Calculated properties

compound  case  method  minimum W–Ru separation [Å]  net Bader charge of the W solute atom [e]  solute-induced expansion normal to the boundary (relative to the clean boundary) [Å]
W solute at the (11-21)[1-100] STGB in hcp Ru  substituting for Ru, 2.39 solute atoms per nm²  r2SCAN  2.53  0.92  0.02